Computed values

1. pristine (0001) facet of Re, ordered monolayer of the amine C12H27N (R-NH2 → RNH2*, R = dodecyl), 5.08 molecules per nm², 1 per cell: rev-vdW-DF2 (remark: this kind of calculation missed its lab check; such changes were mostly too negative) ΔWF upon coating -3.05 eV
2. clean β-Ga₂O₃(010) slab, ordered monolayer of the carboxylic acid C5H10O2 (R-COOH → RCOO* + H*, R = butyl, H* on a surface anion), 4.37 molecules per nm², 3 per cell: rev-vdW-DF2 (remark: this kind of calculation missed its lab check; such changes were mostly too negative) work function shift ΔΦ on coating (vacuum-level step, excluding band bending) -1.67 eV
3. pristine (101̄0) facet of Ru, ordered monolayer of the phosphonic acid C4H11O3P (R-PO(OH)2 → RPO3H* + ½ H2, R = butyl), 4.36 molecules per nm², 1 per cell: optB88-vdW on rev-vdW-DF2 geometries (remark: this kind of calculation missed its lab check; such changes were mostly too negative; noisy by about 0.05 eV) ΔWF upon coating -1.51 eV
4. bare Ag(111), ordered monolayer of the phosphonic acid C11H23O3P (R-PO(OH)2 → RPO3H* + ½ H2, R = undec-10-enyl), 4.63 molecules per nm², 1 per cell: r2SCAN+rVV10 on rev-vdW-DF2 geometries (remark: this kind of calculation missed its lab check; such changes were mostly too negative) ΔWF upon coating -0.35 eV
5. bare Rh(111), ordered monolayer of the phosphonic acid C11H25O3P (R-PO(OH)2 → RPO3H* + ½ H2, R = undecyl), 4.6 molecules per nm², 2 per cell: optB88-vdW on rev-vdW-DF2 geometries (remark: this kind of calculation missed its lab check; such changes were mostly too negative; noisy by about 0.05 eV) ΔWF upon coating -1.50 eV
6. bare θ-TaN(0001), ending in Ta, ordered monolayer of the carboxylic acid C13H26O2 (R-COOH → RCOO* + ½ H2, R = dodecyl), 5.38 molecules per nm², 2 per cell: BEEF-vdW on rev-vdW-DF2 geometries (remark: this kind of calculation missed its lab check; such changes were mostly too negative; a carboxylate has bent over, and binds through its carbon too) ΔWF upon coating -1.59 eV
7. pristine (111) facet of Al, ordered monolayer of the alkyne C14H26 (R-C≡CH → RCC* + ½ H2, R = dodecyl), 4.84 molecules per nm², 1 per cell: BEEF-vdW on rev-vdW-DF2 geometries (remark: this kind of calculation missed its lab check; such changes were mostly too negative; a thicker slab binds a little more weakly) ΔWF upon coating -1.38 eV
8. bare Ni(111), ordered monolayer of the phosphonic acid C7H9O3P (R-PO(OH)2 → RPO3H* + ½ H2, R = benzyl), 3.21 molecules per nm², 1 per cell: BEEF-vdW on rev-vdW-DF2 geometries (remark: this kind of calculation missed its lab check; such changes were mostly too negative) ΔWF upon coating -1.32 eV
9. bare WC(0001), ending in W, ordered monolayer of the thiol C6H6S (R-SH → RS* + ½ H2, R = phenyl), 3.9 molecules per nm², 2 per cell: optB88-vdW on rev-vdW-DF2 geometries (remark: this kind of calculation missed its lab check; such changes were mostly too negative; noisy by about 0.05 eV; a ring has leant over, and binds through its carbons) ΔWF upon coating -1.90 eV
10. pristine (111) facet of Ir, ordered monolayer of the phosphonic acid C12H11O3P (R-PO(OH)2 → RPO3H* + ½ H2, R = biphenyl-4-yl), 4.49 molecules per nm², 2 per cell: rev-vdW-DF2 (remark: this kind of calculation missed its lab check; such changes were mostly too negative) ΔWF upon coating -2.78 eV
11. pristine (110) surface of rutile SnO₂, ordered monolayer of the phosphonic acid C12H24F3O3P (R-PO(OH)2 → RPO3H* + H*, R = 12,12,12-trifluorododecyl, H* on a surface anion), 3.11 molecules per nm², 2 per cell: rev-vdW-DF2 (remark: this kind of calculation missed its lab check; sensitive to the slab's thickness; such changes were mostly too negative; a proton has passed between the heads, so the equation gives their average form) work function shift ΔΦ on coating (vacuum-level step, excluding band bending) -0.76 eV
12. pristine (110) surface of rutile TiO₂, ordered monolayer of the alcohol C10H5F17O (R-OH → RO* + H*, R = 1H,1H,2H,2H-perfluorodecyl, H* on a surface anion), 3.49 molecules per nm², 2 per cell: r2SCAN+rVV10 on rev-vdW-DF2 geometries (remark: this kind of calculation missed its lab check; sensitive to the slab's thickness; such changes were mostly too negative; protons moved, so the layer isn't quite the equation's product) work function shift ΔΦ on coating (vacuum-level step, excluding band bending) -0.16 eV